Calculated properties

α-cristobalite SiO₂(101) surface with 4.9 single silanol groups per nm², band of the Si-O stretch of OH bonded to Si (mixed with the bend of OH bonded to Si; motion of the slab's own bonds; 5 modes per cell) at the reacting site before the step O-SiMe3* + Sn(NMe2)4 → O-Sn(NMe2)3* + SiMe3(NMe2) (earlier: SiMe3(NMe2) binds at O-H and loses NMe2 as HNMe2), simulation cell of 1.6 nm²
functional: DFT-PBEsol
remark: not checked against measurements
absolute IR intensity A per cell (E-field perpendicular to the surface): 320 km/mol

H-terminated Si(111), band of the bend of GeH bonded to three Si (4 modes per cell) at the reacting site before the step H* + H* → H2(g) (at two neighbouring top atoms (Ge-H and Ge-H)), simulation cell of 1.2 nm²
functional: rev-vdW-DF2
remark: not checked against measurements
absolute IR intensity A per cell (E-field perpendicular to the surface): 0.0 km/mol

β-Si₃N₄(0001) surface terminated with 6.0 NH₂ and 6.0 NH per nm², band of the antisymmetric N-H stretch of NH2 bonded to Hf (the higher in wavenumber of 2 such; one mode per cell) at the reacting site after the step N-H* + N-Hf(NH2)3* → (N)2Hf(NH2)2* + NH3 (earlier: HfCl4 binds at N-H and loses Cl as HCl, then NH3 replaces the grafted group's Cl with NH2, releasing HCl (three times)), simulation cell of 1.5 nm²
functional: r2SCAN+rVV10
remark: not checked against measurements; the product may have lower forms
absolute IR intensity A per cell (E-field perpendicular to the surface): 0.2 km/mol

amorphous InGaZnO4 with 6.9 OH per nm², band of the In-O stretch of O bonded to Ga, In and Sn (mixed with the Sn-O stretch of O bonded to Ga, In and Sn; one mode per cell) at the reacting site before the step O-SnMe3* + H2O → O-SnMe2(OH)* + CH4 (earlier: SnMe4 binds at O-H and loses Me as CH4), 1.2 nm² cell
functional: r2SCAN+rVV10
remark: not checked against measurements; one small patch, and a learned potential made the glass
absolute IR intensity A per cell (E-field perpendicular to the surface): 3.1 km/mol